Computed values

Task: estimate the HSE06 result for ZrSnO3 (R-3).
Answer: theoretical Eg 3.2 eV

Task: estimate the r2SCAN result for Ag2HgSiTe3Se (Cm).
Answer: optical dielectric constant calculated with r2SCAN 10.43

Task: estimate the Boltzmann equation in r²SCAN result for wolframite indium orthotantalate (P2/c).
Answer: wave-like tunneling fraction of the lattice thermal conductivity at 300 K from the Boltzmann transport equation with r2SCAN 2.60 %, κL,max/κL,min at 300 K (r2SCAN, BTE) 1.68, minimum over directions of the lattice thermal conductivity κl at 300 K from r2SCAN Boltzmann transport 9.54 W/(m·K), mean relative phonon linewidth at 300 K (BTE, r2SCAN) 1.42 %, r2SCAN BTE lattice thermal conductivity at 300 K, averaged over x, y and z 12.76 W/(m·K) and isotropically averaged lattice contribution to the thermal conductivity for a crystallite size of 20 nm at 300 K (DFT, r2SCAN) 4.82 W/(m·K)

Q: What does r²SCAN+rVV10 give for Ta3AlC (Cmcm)?
A: The crystallographic density Dx is 13.17 g/cm3, the E_compound − E_competing phases is 36 meV per atom, the crystal binding energy relative to isolated atoms is 7.77 eV/atom and the density of states at the Fermi level is 0.34 per eV per atom.